When a P substitutional on Se (P_{Se}) in NaCl-type yttrium monoselenide (doped with 25% phosphorus) is calculated with r²SCAN, the cell length a is 5.735 angstrom, the average distance from the dopant site to its 6 nearest neighbors is 2.867 angstrom and the ΔV/V (per-atom volumes) is -1.278 %.
When the (100) facet of ordered PtGe0.5Si0.5 (space group Pmn21) (film 7.3 angstroms in thickness) is calculated with PBEsol, the DOS within ~0.2 eV of E_F is 0.404 states/eV per atom.
We ran SevenNet-0 (machine-learned potential) on ordered Si0.75Ge0.25O2 (space group P-4m2) and found that its average volume per atom is 18.2 A^3/atom.
When the (100) facet of ordered TiGe0.5Si1.5 (space group C2) (film 4.2 angstroms in thickness) is calculated with PBEsol, the ⟨d_NN⟩ is 2.466 angstrom, the z_max − z_min of the slab's atomic positions is 2.455 angstrom and the closest atom–atom distance is 2.410 angstrom.
When ordered Si0.5Ge0.4Sn0.1 (space group R3m) is calculated with GFN1-xTB (tight binding), the single-crystal elastic constant C44 is 29.82 GPa, the VRH Poisson's ratio is 0.299 and the empirical-model Hv is 5.146 GPa.
When a neutral Al monovacancy (V_{Al}) (site 4 of 4) in Al4N3P (space group Pm) (+1.5% biaxial epitaxial strain on (001) (ordered-phase indexing), 32-atom simulation cell) is calculated with PBE, the mean outward relaxation of the nearest neighbours around the defect is 0.436 angstrom and the max. displacement of host atoms is 0.501 angstrom.
We ran PBEsol on FeAuTe2 (space group P-3m1) (remark: doubtful) and found that its formation energy from the elements is 0.09 eV atom⁻¹.
When the (11-20) facet of AlScYN3 (space group P3m1) (film 9.5 angstroms in thickness) is calculated with PBE (remark: doubtful: it includes the strain energy of another functional's geometry), the E_surf is 1.83 J/m2.
We ran PBEsol on AISe (space group P3m1) and found that its calculated band gap E_g is 0.00 eV. When AgInSe2 (chalcopyrite, I-42d) is measured, the band gap is 1.24 eV (direct).
When low cristobalite (silicon(IV) oxide) is calculated with PBEsol, the calculated widest band gap in the vicinity of the Fermi level is 5.549 eV and the calculated energy of the lowest unoccupied state relative to the highest occupied state is 5.549 eV. When SiO2 (phase not stated) is measured, the band gap is 9.0 eV (indirect).
We ran PBEsol on a N substitutional on O (N_{O}) (site 2 of 8) in ordered Hf0.25Ti0.75O2 (space group Cm) (doped with 6.25% nitrogen) and found that its total spin moment per cell is 1 μ_B and its max. atomic spin moment m_s is 0.496 μ_B.
When ordered Al0.5Ga0.5N (space group P3m1) is calculated with PBE, the average volume per atom is 11.2 A^3/atom.